First-principles data

Formula  Symmetry  Case  Theory  Remark  Result
TaNbSi2C4  No. 156  (1,1) superlattice  PET-OMAD-S (machine-learned potential)  -  ΔE_f 0.10 eV atom⁻¹
InGaSSe  -  sheet, parallel bilayer, Se-on-S stacking  DFT (r2SCAN)  doubtful  ionisation energy 6.54 eV